{"formula": "orthorhombic Al3 Cu3 Hf3 Ir1 Ni2", "sg": "No. 44", "xc": "DFT-LDA", "remark": "doubtful: it includes the strain energy of another functional's geometry", "formation energy referenced to the F-43m phases of HfIrCuAl and HfNiCuAl [meV/atom]": 6.084}